Computed values

- CCCC* ⟶ 2 C2* on tetragonal MoSi2(112) with Si termination: optB88-vdW//rev-vdW-DF2 (remark: not checked against measurements) reaction energy (each species adsorbed separately) 0.96 eV
- the reaction BHCl* → BH* + Cl* on Rh(111): RPBE//rev-vdW-DF2 (remark: not checked against measurements) reaction energy (each species adsorbed separately) -0.69 eV
- the reaction SiFI2* → SiFI* + I* on Si-terminated TaSi2(10-12): RPBE//rev-vdW-DF2 (remark: not checked against measurements; the surface itself rearranges) reaction energy (each species adsorbed separately) -0.08 eV
- bare copper(111), reaction Si2Cl6 → Si2Cl5* + Cl*, surface cell area 0.88 nm²: rev-vdW-DF2//r2SCAN+rVV10 (remark: not checked against measurements) reaction energy (from the separated reactants to the adsorbed products, with the surface annealed) -1.40 eV
- amorphous Si46N32C26H28 (SiCN:H, [H] = 21 at.%), reaction Si-N + H2O → Si-OH + H-N of one molecule with one Si-N bond, for a single 1.84 Å bond selected for its low transition-state energy, attacked Si coordinated by 1 N and 3 C, leaving N by 3 Si at 84° and 132° to that bond: r2SCAN+rVV10 (remark: this method missed its lab check on reaction energies; the glass is a bond-switching model; this glass's gap and easiest reactions may be those of defects) reaction energy (from the free gas and the empty glass, negative if favourable) -1.74 eV
- otherwise clean Si(001)-2×1, with one P atom in the nearest like top site that isn't bonded to the site, reaction SiH2Cl* → SiH2* + Cl* (decomposition of an adsorbed fragment; the group's Cl moves to a surface Si atom that is three or more bonds from its site, and its Si atom bonds to a surface Si atom that is two bonds from its site) at the two atoms of one dimer (Si-SiH2Cl and Si-Cl), 2.36 nm² cell: HSE06-D3(BJ)//r2SCAN+rVV10 (remark: not checked against measurements; a state with two lone dangling bonds may have a lower, spin-polarized form; its electronic state is in doubt) reaction energy -0.61 eV
- the reaction SiHCl* → SiH* + Cl* on Si-terminated tetragonal WSi2(112): rev-vdW-DF2 (remark: not checked against measurements) reaction energy (each species adsorbed separately) -0.32 eV
- elementary step MoOCl2* + * → MoCl2* + O* on Mo5Si3(110) with Si termination: RPBE//rev-vdW-DF2 (remark: this method puts whole depositions too far uphill) reaction energy (each species adsorbed separately) -0.61 eV
- non-crystalline Si3N4 with 4.3 surface NH2 and 4.3 surface NH per square nanometer, reaction N-H* + IMe → N* and (IMe·H)* (IMe = 1,3-dimethylimidazol-2-ylidene), surface cell area 1.16 nm²: ωB97M-V//r2SCAN+rVV10 with a CCSD(T) cluster correction (remark: not checked against measurements; its edge-sharing tetrahedra may be unusually reactive; one patch of a glass that a learned potential made; the slab has a lower form) reaction energy (from the separated reactants to the adsorbed products) -0.58 eV
- OH-terminated amorphous SiO2 (4.1 OH nm⁻²), reaction [C6H4N3]* + HfCp(NMe2)3 → NMe2* + [C6H4N3]Hf(C5H5)(NMe2)2 (HfCp(NMe2)3 = (cyclopentadienyl)tris(dimethylamido)hafnium) at a full inhibitor layer of benzotriazole (bound by benzotriazole + OH* → C6H4N3* + H2O; 2.1 per nm²), surface cell area 1.45 nm²: r2SCAN+rVV10 (remark: not checked against measurements; one patch of a glass that a learned potential made; the slab has a lower form) reaction energy (from the separated reactants to the adsorbed products) -1.43 eV
- dissociation of H from adsorbed SiH3OC(CH3)(CHC(CH3)(O)), leaving SiH2OC(CH3)(CHC(CH3)(O))* with H* also adsorbed, at Mo(321): RPBE//rev-vdW-DF2 (remark: not checked against measurements; a lower, chelated state may have been missed) reaction energy (each species adsorbed separately) -0.82 eV
- reaction Al(CH3)2(Cp)* → Al(CH3)(Cp)* + CH3* on Al/Rh-terminated RhAl(110): optB88-vdW//rev-vdW-DF2 (remark: this method puts whole depositions too far uphill) reaction energy (each species adsorbed separately) -0.14 eV